Simulation summary

compound  space group  system  functional  remark  result
ordered GaTe0.5Se0.5  -  2D sheet  HSE06@PBE  doubtful  ionization potential (IP) 5.39 eV
Au  Fm-3m  -0.8% biaxial strain in the (001) plane  DFT-LDA  -  electronic DOS in a window of about ±0.2 eV centered on the Fermi energy 0.282 states/eV per atom; ⟨v_F⟩ 13.44 10⁵ m/s; strain energy E_s 0.578 meV per atom; mean in-plane stress σ_∥ (positive = tensile) -0.801 GPa
Sn3Si2C3  Amm2  -  LAK  -  electronic DOS in a window of about ±0.2 eV centered on the Fermi energy 0.325 states/eV per atom
GeCS4  I-4  -  DFT (PBEsol)  without LO-TO splitting  highest-frequency Γ mode without LO–TO splitting 695 cm-1